[DFT (r2SCAN)] SnVN₂ (space group No. 166): electronic density of states near the Fermi level (within about 0.2 eV) = 0.335 states/eV per atom, average Fermi velocity = 4.910 10⁵ m/s
[DFT (PBEsol)] LiRuIn₂ (space group No. 225): electronic density of states near the Fermi level (within about 0.2 eV) = 0.492 states/eV per atom, average Fermi velocity = 6.467 10⁵ m/s